DFT results

| Compound | Space group | Method | Result |
|---|---|---|---|
| Co4GaGe3 | R3 | r2SCAN meta-GGA | Ge quadrupolar coupling magnitude 36.3 MHz; position of the highest-frequency peak in the germanium NQR spectrum 6.04 MHz |
| ZnIrSbO6 | P42nm | r2SCAN meta-GGA | Sb quadrupolar coupling magnitude 105 MHz; position of the highest-frequency peak in the antimony NQR spectrum 30.6 MHz |
| trigonal barium hafnium titanium oxide (Ba$_3$Hf$_2$TiO$_9$) | P-3m1 | r2SCAN meta-GGA | Ti quadrupolar coupling magnitude 1.22 MHz; position of the highest-frequency peak in the titanium NQR spectrum 0.261 MHz |
| Ca2Zn4Ga3Al | P-4m2 | r2SCAN meta-GGA | Al quadrupolar coupling magnitude 5.99 MHz; position of the highest-frequency peak in the aluminum NQR spectrum 1.80 MHz |